Simulation summary

| crystal | symmetry | case | method | remark | average outward displacement of the defect's nearest neighbors [angstrom] | largest displacement of a host atom [angstrom] |
|---|---|---|---|---|---|---|
| rhombohedral Ga3NO3 | R-3m | Vac_N[0] center, supercell of 28 atoms | PBE | - | -0.004 | 0.104 |
| WP | P-6m2 | neutral P-on-W antisite, 36-atom cell | r2SCAN | - | 0.003 | 0.068 |
| tetragonal CoCuHf2 | P4/mmm | Hf_Co[0] center, supercell of 32 atoms | PBEsol | - | 0.115 | 0.115 |
| tetragonal CaO6SrTi2 | I-42m | Vac_Ca[0] center, supercell of 40 atoms | PBEsol | - | 0.181 | 0.233 |
| orthorhombic F4MnNi | Cmmm | Vac_Mn[0] center, supercell of 24 atoms | PBEsol | not the ground state | 0.132 | 0.233 |
| SiGe7 | P3m1 | neutral Ge vacancy (site 4 of 7), 32-atom cell | PBEsol | - | -0.290 | 0.354 |
| orthorhombic As3Ga2In2P | Fmm2 | As_P[0] center, in-plane biaxial strain of -1%, (010)-oriented ({100} in the tetragonal setting), supercell size 32 atoms | PBEsol | - | 0.065 | 0.073 |
| TaGe2 | P3212 | neutral Ta vacancy, 27-atom cell | r2SCAN | - | -0.058 | 0.148 |